Computed values

When AlCoBe2Lu2O8 [P21/c] (temperature: 300) is calculated with Boltzmann equation in r²SCAN, the directionally averaged lattice thermal conductivity κL at 300 K from the r2SCAN phonon BTE is 13.09 W/mK, the κ_lat along the lowest-conductivity axis (T = 300 K, r²SCAN) is 10.0 W/mK, the max-to-min anisotropy ratio of the phonon thermal conductivity at 300 K from r²SCAN BTE calculations is 1.46, the ⟨Γ/ω⟩ (phonon BTE, r2SCAN, 300 K) is 0.97 % and the Wigner coherence term as a fraction of the total lattice thermal conductivity at 300 K (r2SCAN, Boltzmann transport) is 2.97 %.
When InWN2 [P-6m2] is calculated with r2SCAN, the bulk modulus B0 is 159 GPa.
When InCd2AgS4 [I-4] is calculated with r²SCAN+rVV10, the bulk modulus B0 is 63 GPa.
When SbBrF2 [P21/c] is calculated with r²SCAN+D4, the calculated band gap is 4.28 eV.
When Ti3Ge [Pm-3m] is calculated with r2SCAN, the r2SCAN logarithmically averaged phonon energy ħω_log is 13.2 meV, the defect-free London length λL with the r2SCAN functional is 73 nm, the clean-limit coherence length (r2SCAN) is 89 nm, the relative spread of the superconducting gap Δk across the Fermi surface in r2SCAN is 95 % and the λep⟨(ħω)²⟩ with the r²SCAN functional is 209 meV².
When Sc6OsTe2 [P-62m] is calculated with r²SCAN+rVV10, the mass density is 6.01 g cm⁻³, the E_hull (compound itself excluded from the hull) is -10 meV/atom, the crystal binding energy relative to isolated atoms is 5.11 eV/atom and the DOS(EF) is 0.83 per eV per atom.
We ran anisotropic Eliashberg theory in PBEsol on Pd4BH2 [Cmmm] and found that its critical temperature within the anisotropic Migdal–Eliashberg formalism is 0.3 K.
We ran evGW0 from r²SCAN on RhIrSe3 [R-3] and found that its Eg^dir (evGW₀) is 1.05 eV.